DFT results

formula  symmetry  case  functional  remark  result
interstitially incorporated H$_2$ molecule in amorphous InGaZnO$_4$ prepared by melt quenching at 3 K/ps  -  Fermi level at the conduction band minimum, against H2 gas  HSE06  a learned potential made the glass; not checked against measurements  SD of ΔE$_f$ over void-adjacent sites (q = 0, no H$_2$ dissociation) 0.05 eV
zirconium carbosulfide MAX phase  -  r2SCAN structure  r2SCAN + SOC  -  average carrier speed at the Fermi level 6.34 ×10⁵ m/s
OH-terminated amorphous HfO$_2$ (6.7 OH nm⁻²)  -  reaction C4H10O3P* + H2 → BuPO3H2 + H* at a full inhibitor layer of butylphosphonic acid (bound by BuPO3H2 + OH* → PC4H10O3* + H2O; 3.3 per nm²), 1.19 nm² cell  rev-vdW-DF2//r2SCAN+rVV10  r2SCAN+rVV10 missed its lab check on layers' densities and losses; one patch of a glass that a learned potential made  reaction barrier from the adsorbed state 1.91 eV; ΔE$_{TS}$ (vs. separated reactants) 1.88 eV; reaction energy from the separated reactants to the separated products 3.45 eV
wurtzite GaN  P63mc  interstitial H, with the pure elements as reservoirs  rev-vdW-DF2 with HSE06 band edges  not checked against measurements  formation energy ΔE$_f$ with the Fermi level at the center of the bandgap 1.11 eV; defect charge state q (E$_F$ at midgap) 1 e
OH-terminated amorphous SiO$_2$ (4.1 OH nm⁻²)  -  bis(tert-butylimido)bis(dimethylamido)molybdenum adsorbed on a full inhibitor layer of trimethoxy(propyl)silane (bound by Si(nPr)(OMe)3 + H* → SiC5H13O2* + CH4O; 2.8 per nm²), less one molecule per cell,, 1.45 nm² cell  ωB97M-V//r2SCAN+rVV10  not checked against measurements; one patch of a glass that a learned potential made; the slab has a lower form  molecular adsorption energy (negative if bound) -1.09 eV
gaseous BHMeCl  -  name: chloro(methyl)borane  binary-encounter-Bethe (BEB) theory on Hartree-Fock orbitals with an ωB97M-V threshold  not checked against measurements  peak value of the total electron ionisation cross-section Q$_{ion}$ 8.17 Å²; electron energy E$_{max}$ at peak ionization cross section 72 eV
c-boron nitride  -  native B interstitial (B$_\text{i}$), charge +1, atom: B with 4 N at 1.55 to 1.63 Å, 2.7 Å from the defect  r2SCAN ΔSCF  such values missed their lab check, which had only other elements  B 1s core-electron binding energy shift (ΔCEBE) relative to the pristine lattice 0.88 eV; B 1s initial-state CLS vs. defect-free bulk 0.97 eV; final-state relaxation contribution to the B 1s BE shift from the perfect-lattice value -0.09 eV
β-silicon nitride  P6$_3$/m, hexagonal  P substitutional on N (P$_\text{N}$), charge -1, spin 1/2, on the N site with 3 Si at a mean 1.74 Å, about C1 symmetry, nucleus: Si with 4 N at 1.73 to 1.75 Å, 3.16 Å from the atom with the most spin  HSE06  this charge is never the stable one; the isotropic part lacks core polarization  ²⁹Si isotropic hf coupling (A$_{xx}$ + A$_{yy}$ + A$_{zz}$)/3 -82.6 MHz; silicon-29 dipolar hyperfine coupling constant (A∥ − A$_{iso}$)/2 -3.69 MHz
ferroelectric LiTaO3  R3c  interstitial F  r2SCAN with HSE06 band edges  a lower state may be missing  lowest value of q among the stable charge states -1 e
gaseous SiHEt2  -  name: diethylhydridosilicon  PBE0-D3(BJ)//ωB97X-D3(BJ)  this method's mean absolute error is over its lab check's limit  adiabatic electron affinity EA_ad 0.91 eV
Cl at a Σ = 7 (321)[$\bar{1}$11] symmetric tilt boundary in BCC Mo  -  substituting for Mo 0.7 Å from the boundary plane, one solute atom per 0.93 nm²  r2SCAN  this method missed its lab check  segregation energy from substitutional solution in bulk molybdenum (negative when the solute is bound) -1.55 eV
decomposition of adsorbed CHCCCHCC to adsorbed CCCHCC and adsorbed CH on the Ru(10$\bar{1}$1) surface  -  -  harmonic transition-state theory on r2SCAN+rVV10//rev-vdW-DF2  the same calculation in rev-vdW-DF2 missed its lab check on barriers; no saddle, as the path falls straight to the products  decadic logarithm of the forward rate coefficient in s⁻¹ at 200 °C 3.2; decadic logarithm of the forward rate coefficient in s⁻¹ at 300 °C 4.9; decadic logarithm of the forward rate coefficient in s⁻¹ at 400 °C 6.1; log10 of the reverse reaction rate per site in s⁻¹ at unit coverages and 300 °C -1.8